Fe-Pt-Ni compound Fe₅Pt₄Ni₇ [#47] | r²SCAN-L | N(E) within ~0.4 eV of E_F: 0.790 states/eV per atom | spin polarisation in the vicinity of the Fermi level: -58.14 % | maximum local spin moment: 3.080 μB
La₈SiGe₅ [#82], Laᵢ⁰, cell size N_atoms = 28 | DFT-HSE06 | N(E) within ~0.4 eV of E_F: 0.475 states/eV per atom
cadmium iodide (CdI₂) [#164], 2D sheet, 3 monolayers | r²SCAN+D3(BJ) | ionisation energy: 6.61 eV
lanthanum aluminum germanide (La₂AlGe₂) [#127], Vac_{Ge}⁰, pure-element reservoirs, 30-atom supercell | DFT-PBEsol | defect formation energy: 1.89 eV
Bi3InSe6 [P21/m], Cd substituting for Bi (site 1 of 3), 16.7% Cd | r²SCAN+D4 (remark: doubtful) | cell spin magnetic moment: 0.397 μB | maximum local spin moment: 0.091 μB
SnGeSi10 [P3m1], C substituting for Si (site 9 of 10), 1 in 40 | DFT-r2SCAN | lattice constant a: 3.892 Å | unit-cell parameter c: 19.15 Å | average of the 4 shortest interatomic distances from the doping site: 2.081 Å | change in average atomic volume: -2.334 %
tungsten titanium molybdenum carbide (WTi₃Mo₂C₆) [#12], Vac_{C}⁰ (next to 2 Mo, 3 Ti and 1 W), pure-element reservoirs, 36-atom supercell | r²SCAN+SOC (remark: doubtful: it includes the strain energy of another functional's geometry) | defect formation energy: -0.04 eV
lanthanum scandium aluminum oxide (La₂ScAlO₆) [#14], Pb_{Al}, substitution level 1/4 | DFT-r2SCAN | cell spin magnetic moment: 1 μB | maximum local spin moment: 0.217 μB